DFT results

The reaction C4H12NSi* + NH3 → C4H14N2Si + H* at a full inhibitor layer of bis(dimethylamino)dimethylsilane (bound by SiMe2(NMe2)2 + H* → SiC4H12N* + C2H7N; 2.1 per nm²) on a-SiO2 with a surface OH coverage of 4.1 per nm² (surface cell area 1.45 nm²) was studied in HSE06-D3(BJ)//r²SCAN+rVV10 (remark: r2SCAN+rVV10 missed its lab check on layers' densities and losses; one patch of a glass that a learned potential made; the slab has a lower form), where its E_a from the adsorbed state equals 1.10 eV, its ΔE_TS (vs. separated reactants) equals 0.78 eV, its ΔE_r for forming the adsorbed products from the non-interacting reactants equals 0.15 eV, its overall reaction energy, separated reactants to separated products equals 1.28 eV and its energy required to desorb the gaseous product equals 1.13 eV. Within rev-vdW-DF2//r²SCAN+rVV10, the reaction SnH3* + H* → SnH2* + H2(g) (elimination from an adsorbed fragment; the group's H leaves with the other site's H) at the two atoms of one dimer (Ge-SnH3 and Ge-H) on otherwise H-terminated Si(001)-(2×1) (cell area 2.36 nm²) (remark: not checked against measurements) is found to have an activation energy E_a of 1.41 eV. Within rev-vdW-DF2//r²SCAN+rVV10, the reaction CH(CH3)2* → H* + C3H6(g) (β-hydride elimination; the group's β H atom goes to a surface Si atom that is two bonds from its site) at the two atoms of one dimer (Si-CH(CH3)2 and Si-H) on otherwise adsorbate-free Si(001)-(2×1) (2.36 nm² supercell) (remark: not checked against measurements; a state with two lone dangling bonds may have a lower, spin-polarized form) is found to have a barrier height of 1.67 eV, an energy barrier of the reverse surface reaction, from adsorbed products of 0.66 eV and an overall barrier height, largest energy difference between any state and a later, higher one, counting desorption of 1.89 eV. The reaction Ru(dmbd)(CO)2* + H2 → Ru(dmbd)(CO)(H2)* + CO on β-Si3N4(0001) with 6.0 OH and 6.0 NH per nm², carrying the product of Ru(dmbd)(CO)3 → Ru(dmbd)(CO)2* + CO (surface cell area 1.50 nm²) was studied in HSE06-D3(BJ)//r²SCAN+rVV10 (remark: not checked against measurements; the adsorbed and transition states count from slightly different forms of the surface; the reference surface relaxed to a lower form; the slab has a lower form), where its E_a from the adsorbed state equals 1.61 eV. Within RPBE//r²SCAN+rVV10, the reaction Hthd → thd* + H* (by O-H scission, with the H going to the surface's N; Hthd = 2,2,6,6-tetramethyl-3,5-heptanedione (enol)) on clean TiN(100) (surface cell area 1.78 nm²) (remark: r2SCAN+rVV10 missed its lab check on barriers; a structure isn't fully relaxed; the path was followed in a higher electronic state) is found to have an E_a from the adsorbed state of 0.10 eV and a ΔE_TS (vs. separated reactants) of 0.65 eV.